Computed values

| Compound | Symmetry | System | Theory | Remark | Result |
|---|---|---|---|---|---|
| fluorinated (1̄11) surface of monoclinic HfO₂ with 18.3 fluorine atoms per square nanometer | - | one impact of a neutral 15 eV Ar atom, incident along the normal, aimed at a point 0.1 Å from the highest Hf atom, on a line that passes 0.54 Å from F 1.8 Å above the top and 0.10 Å from Hf at the top, slab at 0 K, depths below the host's highest atom, negative above it | r²SCAN molecular dynamics | the total energy wasn't well conserved; one trajectory, not a mean | projectile kinetic energy at 64.2 fs 1.50 eV; projectile kinetic energy at 92.9 fs 1.12 eV; projectile kinetic energy at 119.9 fs 1.40 eV; projectile kinetic energy at 140.9 fs 1.89 eV; projectile kinetic energy at 182.9 fs 2.04 eV; projectile kinetic energy at 203.9 fs 2.04 eV |
| amorphous InGaZnO₄ quenched at 3 K/ps | - | O atom (bonded to 3 In and 1 Ga at 1.89 to 2.28 Å), defect-free, quenched sample 2 | r2SCAN | such values missed their lab check; a learned potential made the glass | NQCC C_Q for ¹⁷O -2.47 MHz; η_Q 0.49 |
| Si(111) with H termination away from the reaction site | - | reaction SiH2Cl2(g) → SiH2Cl* + Cl* (dissociative adsorption) at two neighbouring top atoms (bare Si and bare Si), 1.15 nm² cell | r²SCAN+rVV10 | this method missed its lab check on barriers | E_a (relative to the adsorbed state) 0.11 eV; transition-state energy relative to the separated reactants -0.21 eV; reverse activation barrier E_a(rev) 2.31 eV; E_a,overall (largest energy increase from any state to a later one) 0.11 eV |
| bare (110)-oriented molybdenum surface | - | Cu atom (in C10H14CuO4; bonded to O and C, and to 3 Mo of the surface) of the adsorbed product of the step Cu(acac)2 → Cu(acac)* + acac*, coverage 0.89 per nm² | r²SCAN ΔSCF on r²SCAN+rVV10 geometries | its lab check passed, but had no case like this; its calibration, in a metal, may not carry over; the product may have lower forms; less sure for a transition metal in a compound | Cu 2p3/2 core-level binding energy (CLBE, Fermi-level reference, aligned to one measured peak) 932.72 eV |
| gaseous Ba(OH)2 | - | name: dihydroxobarium | ωB97X-D3(BJ) | - | ZPE 0.654 eV; min. harmonic vib. freq. 76 1/cm; highest harmonic frequency 3945 1/cm |
| 3C-SiC | F-43m | Sr on C's site | r2SCAN | - | unpaired-spin count for q = +4 0.0; unpaired-spin count for q = +3 1; unpaired-spin count for q = +2 0.0; unpaired-spin count for q = +1 1; local magnetic moment on the Sr atom in charge state +3, within its PAW sphere 0.04 μ_B; local magnetic moment on the Sr atom in charge state +1, within its PAW sphere 0.18 μ_B |
| chlorine incorporated in place of oxygen in an amorphous oxide of In, Ga and Zn in the atomic ratio 10:1:1 | - | at an O site originally bonded to In at 2.15 Å, In at 2.15 Å, In at 2.21 Å, In at 2.21 Å | HISS | a learned potential made the glass; not checked against measurements; one site in one model | reaction energy for filling the oxygen vacancy with ½Cl₂ (charge state 0 → +1, Fermi level at the CBM, negative if favorable) -1.05 eV; reaction energy for filling the oxygen vacancy with ½Cl₂ (charge state +2 → +1, Fermi level at the CBM, negative if favorable) -2.04 eV |
| tetragonal LaOs₂Si₂ | I4/mmm | r2SCAN structure | PBEsol + Boltzmann transport with a constant mean free path | not checked against measurements | three-axis-averaged transverse orbital Δρ/ρ(0) at Bℓ = 100 T nm (ℓ the mean free path) 1.0 %; three-axis-averaged transverse orbital Δρ/ρ(0) at Bℓ = 1000 T nm (ℓ the mean free path) 25 %; orbital contribution to the longitudinal magnetoresistance at Bλ = 100 T nm, averaged over x, y and z 0.39 %; orbital contribution to the longitudinal magnetoresistance at Bλ = 1000 T nm, averaged over x, y and z 5.3 % |
| CrB-type CaSi | Cmcm | - | TASK | not checked against measurements | specific Sharvin conductance, (111) plane 0.221 ×10¹⁵ S/m²; ⟨G/A⟩ in the ballistic limit, averaged over all plane normals 0.194 ×10¹⁵ S/m² |
| reaction MoF₅(g) + 13/12 Si₃H₈(g) → MoSi₂(s) + 5/4 SiF₄(g) + 13/3 H₂(g) | - | - | optB88-vdW//rev-vdW-DF2 | this method missed its lab check, putting depositions too far uphill | electronic energy of reaction -7.25 eV; reaction free energy ΔG(T = 200 °C, p_i = 1 bar for each gas) -8.65 eV; reaction free energy ΔG(T = 300 °C, p_i = 1 bar for each gas) -8.91 eV; reaction free energy ΔG(T = 400 °C, p_i = 1 bar for each gas) -9.18 eV |
| amorphous InGaZnO_x (In/Ga/Zn molar ratio 2/2/1) | - | Ga atom (bonded to 4 O; 2.82 Å from the defect) at interstitial H (charge -1; as a hydroxyl; nearest metals Zn at 2.5 Å, Ga at 2.5 Å, In at 2.7 Å, Ga at 2.8 Å and Ga at 2.8 Å) | r2SCAN | such values missed their lab check; a learned potential made the glass; metals trap two of the electrons, and in HSE06 such forms are almost never as stable as charge +1 | ⁷¹Ga C_Q 20.6 MHz; η_Q 0.35 |
| aqueous cleavage of the Si-H bond of Si(AsH2)(SiH3)(OH)-H (a cluster model of silicon with arsenic) by F⁻ | - | 3 further explicit waters, etchant at 1 mol/L, associative path | r²SCAN-D4/SMD//B3LYP-D4 | this method missed its lab check | overall free-energy barrier ΔG‡ (25 °C, largest climb from the reactants or any earlier minimum) 73.5 kJ/mol; log10 of the per-bond transition state theory rate in s⁻¹ at 25 °C in 1 M etchant -0.1 |
| amorphous In-Ga oxide (In:Ga = 3:1) | - | O atom (neighbours In at 2.11 Å (which has 4 O), In at 2.19 Å (6 O), In at 2.27 Å (6 O), In at 2.45 Å (5 O); 2.59 Å from the defect) at an O vacancy (charge +2; the missing O was bonded to 3 In; nearest metals In at 2.3 Å, In at 2.5 Å, In at 2.6 Å, In at 2.6 Å and Ga at 3.5 Å) | HSE06 ΔSCF on r²SCAN geometries | not checked against measurements; a learned potential made the glass; without the cell's charged background, about 0.2 eV higher per unit of positive charge | O 1s core-level binding energy shift relative to the O average in the defect-free film 0.27 eV |
| isolated system of one neutral selenium atom and one neutral xenon atom | - | lowest electronic state found, relative to the separate atoms | scalar-relativistic Hartree-Fock | not checked against measurements | interaction energy ΔE_int at 0.7 Å 918.9 eV; interaction energy ΔE_int at 0.8 Å 562.0 eV; interaction energy ΔE_int at 0.9 Å 352.6 eV; interaction energy ΔE_int at 1 Å 230.6 eV; interaction energy ΔE_int at 1.1 Å 156.1 eV; interaction energy ΔE_int at 1.2 Å 107.7 eV |
| intermediate in the aqueous cleavage of the Si-Cl bond of Si(SiH3)3-Cl (a cluster model of silicon after a halogen's etch) by water (helped by HF) | - | 3 further explicit waters, etchant at 1 mol/L, associative path; at this point: adduct | ωB97M-V/SMD//B3LYP-D4 | - | bond order (Wiberg) of the Si–Cl linkage to the departing fragment 0.35; partial charge on the central Si from IAO population analysis 0.33 e; net atomic charge of the leaving Cl from IAO population analysis -0.64 e; WBI of the newly formed Si–O bond 0.41 |
| substitutional F at a lattice site 1.9 Å below the ferromagnetic Co(0001) surface | - | - | BEEF-vdW on rescaled rev-vdW-DF2 geometries | the same calculation in rev-vdW-DF2 missed its lab check on pure metals | E_sub (F from HF(g) − ½ H₂(g), Co to FM bulk Co) 3.23 eV; ΔE_seg (this site minus the equivalent site at 4.0 Å depth) 0.07 eV |
| a-Al₂O₃ (7.2 OH/nm²) | - | dicarbonyl(methylcyclopentadienyl)(nitrosyl)molybdenum adsorbed on a full inhibitor layer of acetic acid (bound by AcOH + OH* → C2H3O2* + H2O; 5.4 per nm²), 1.11 nm² cell | r²SCAN+rVV10 | one patch of a glass that a learned potential made; the reference layer relaxed to a lower form; the slab has a lower form | shortest oxygen–aluminum distance, from the molecule to the surface 3.07 Å; height of the precursor's Mo relative to the undisturbed layer's topmost non-H atom 1.7 Å; total Bader charge of the adsorbed molecule -0.02 e |
| wurtzite AlN | P63mc | interstitial H next to interstitial N, charge 0 | r2SCAN | such values missed their lab check, which had only other elements | defect-induced change in the 2p binding energy of one aluminum atom 1.9 Å from the center of the defect (initial-state model, relative to the perfect crystal) -0.11 eV; defect-induced change in the 2p binding energy of one aluminum atom 2.0 Å from the center of the defect (initial-state model, relative to the perfect crystal) 0.07 eV; defect-induced change in the 2p binding energy of one aluminum atom 2.4 Å from the center of the defect (initial-state model, relative to the perfect crystal) -0.13 eV; defect-induced change in the 2p binding energy of one aluminum atom 2.6 Å from the center of the defect (initial-state model, relative to the perfect crystal) 0.04 eV; defect-induced change in the 2p binding energy of one aluminum atom 2.8 Å from the center of the defect (initial-state model, relative to the perfect crystal) 0.15 eV; defect-induced change in the 2p binding energy of one aluminum atom 3.0 Å from the center of the defect (initial-state model, relative to the perfect crystal) 0.09 eV |
| the gas-phase dissociative electron attachment e⁻ + GeH2(CF3) → GeH(CF3) + H⁻ | - | - | PBE0-D3(BJ)//ωB97X-D3(BJ) | not checked against measurements | thermochemical onset at 0 K 1.74 eV |
| stack of 5 MoS₂ monolayers arranged as AbA BaB AcA BaB AbA | - | sites lettered from the bottom, anions in capitals | rev-vdW-DF2 | not checked against measurements | lattice parameter fixed to that of the isolated monolayer 3.163 Å; E_b per interface 22.72 meV Å⁻²; electrostatic potential offset between vacuum plateaus (top minus bottom) 0.0 mV; vertical electric polarisation P_2D (upwards taken as positive) 0.000 pC/m |
| zinc and niobium co-doped zinc blende GaN, 33.3 at.% Zn and 16.7 at.% Nb on the cation sublattice | - | stress-free, one quasi-random Ga24Zn16Nb8N48 cell | PBEsol | the same calculation in HSE06 missed its lab check | computed E_g (counting any defect levels) 0.60 eV |
| quartz (SiO₂) | P3₂21 | nitrogen–tin complex (N_{O}–Sn_{Si}), charge 0, spin 1/2, about C1 symmetry, nucleus: Si with 3 O at 1.60 to 1.62 Å and 1 N at 1.71 Å, 1.71 Å from the atom with the most spin | DD-PBE0 on HSE06 geometries | the isotropic part lacks core polarization | isotropic hyperfine constant a(²⁹Si) 40.9 MHz; ²⁹Si anisotropic hyperfine parameter b (with A∥ = a + 2b) 0.68 MHz |
| reaction 9 AlH3(N(CH3)3)(g) + 2 Co(CO)3(NO)(g) → Co2Al9(s) + 9 N(CH3)3(g) + 6 CO(g) + 23/2 H2(g) + N2(g) + 2 H2O(g) | - | - | ωB97M(2) with measured sublimation enthalpies and rev-vdW-DF2's formation energy of the solid | the same calculation in ωB97M-V missed its lab check | ΔH_r at 298 K -0.41 eV |
| hexagonal Zr₄Al₃ | P6/mmm | chlorine displaced off-center from the zirconium lattice site, the 2e Zr site | PBEsol + defect scattering theory | not checked against measurements | average residual resistivity per at.% over crystal directions, dilute limit 29.7 μΩ cm per at.% |